{"formula": "Ba2NiZrO6", "sg": "Fm-3m", "xc": "DFT (r2SCAN)", "volume [Å3/atom]": 12.9}
{"formula": "triclinic Ag2Mo2O7", "xc": "r2SCAN with independent particles and HSE06's gap, where absorption reaches 1 per μm", "remark": "by direct transitions alone, 0.10 eV above the indirect gap", "photon energy at α = 1 × 10⁴ cm⁻¹ [eV]": 3.19}